ThS3 in No. 11 by rVV10 -> effective mass of electrons 0.65 m_e
Pd, (10-10) film, about 9 Å thick, with Cu for the outermost Pd by LDA -> workfunction 5.08 eV
ordered Si2.5Ge0.5N4 in No. 6, neutral N vacancy defect (site 2 of 8), 28-atom host supercell by GGA-PBEsol -> mean outward relaxation of the nearest neighbours around the defect -0.089 Å, displacement d_max of the most displaced host atom 0.218 Å
LiSbO2 in No. 99, two-dimensional (2D) nanosheet, thickness of 2 layers by rev-vdW-DF2 -> ionization potential 4.87 eV
Ga2TeSe in R3m, sheet, 4 layers by PBE+D3(BJ) -> cleavage energy Ecl 0.34 J/m^2
CdHgSTe in R3m, Sb substituting for Te, 1 in 7 by PET-OMat-S (machine-learned potential) -> energy of substitution 1.35 eV
PtPdSi2 in Pmn21, Sb substituting for Si (site 2 of 2), 12.5% Sb by r²SCAN -> N(E) within ~0.4 eV of EF 0.288 states/eV per atom
ordered Hf0.2Zr0.8O2 in No. 87, (1 0 0) face, slab thickness = 8.0 Å by GGA-PBE (remark: doubtful: it includes the strain energy of another functional's geometry) -> E_surf 2.65 J/m^2
Al3Sb2As in P3m1, (11-20) surface, 6.4 Å film by SCAN -> ionization potential 5.26 eV
ordered W0.5Mo0.5S2 in No. 187, Sb-on-W substitution, 1-in-4 replacement by r2SCAN+D3(BJ) -> energy of substitution 5.69 eV
ZnCd3Te4 in P-43m by LDA (remark: doubtful: it includes the strain energy of another functional's geometry) -> ΔH_mix relative to ZnTe (R3m) and CdTe (R3m) 6.264 meV per atom
gamma-germanium nitride in No. 227, Al-on-Ge substitution (4-fold site), 1-in-12 replacement by MACE-MPA-0 (machine-learned potential) -> energy of substitution -2.75 eV
Ti5Te4 in No. 87, (0 0 1) face, slab thickness = 7.4 Å by optB88-vdW (remark: doubtful: it includes the strain energy of another functional's geometry) -> E_surf 1.18 J/m^2
Sb4SeTe5 in C2/m, (010) surface, 4.2 Å film by revPBE -> ionization potential 4.61 eV
orthorhombic platinum silicide in No. 62 by GGA-PBEsol -> N(E) within ~0.2 eV of EF 0.223 states/eV per atom
Ge4SSe3, neutral Se vacancy (site 2 of 3) in a sheet, 32-atom cell by HSE06 -> EA 3.38 eV